Task: estimate the DFT-LDA result for Ta2CO in P3m1.
Answer: wavenumber of the lowest-lying optical phonon at the Brillouin zone centre (negative if imaginary) 97.69 cm^-1

Q: What does r2SCAN meta-GGA give for ordered K0.5Na0.5AuSe in No. 38 (remark: without LO-TO splitting)?
A: The top zone-centre optical mode is 232 cm^-1.

Q: What does rev-vdW-DF2 give for CaMgAl in P-62m?
A: The calculated energy gap is 0.00 eV.

Q: What does TM give for TaGa2Al in No. 139?
A: The ΔHf is -0.28 eV per atom.

Q: What does r²SCAN+rVV10 give for SnBi2Te4 in R-3m?
A: The average volume per atom is 34.1 A^3/atom.

Q: What does r2SCAN meta-GGA give for KTlSeS in No. 46 ([010] axis strained by +2.25%, remaining dimensions unchanged)?
A: The static dielectric constant κ is 11.6.

Task: estimate the r2SCAN meta-GGA result for Au3GeBi2 in No. 139.
Answer: theoretical density 12.71 g cm⁻³, mean nearest-neighbour (NN) spacing 2.739 Å, length of lattice vector a 4.074 Å, c 17.03 Å and ⟨dNN⟩ (Ge site, 6-fold coordination) 2.781 Å

Q: What does r2SCAN meta-GGA give for Pt2AgAu5 in I4/mmm (-2% uniaxial strain along [110])?
A: The mean density of states in a window of roughly ±0.2 eV centred on EF is 0.374 states/eV per atom, the ΔE vs. the undeformed cell is 0.855 meV per atom and the tension-positive uniaxial stress is -0.848 GPa.

Task: estimate the DFT-LDA result for alpha-Zn2V2O7 (applied [010]–[100] shear of +1.5%).
Answer: calculated energy gap 2.52 eV

Task: estimate the PET-MAD-S 1.6 (machine-learned potential) result for Ta2Al in No. 69.
Answer: average volume per atom 17.1 A^3/atom

Task: estimate the r2SCAN meta-GGA result for ordered Mg0.125Zn0.875S in No. 156.
Answer: static dielectric constant κ 8.2

Task: estimate the revTPSS result for TlGeSbI6 in No. 149.
Answer: calculated energy gap 1.58 eV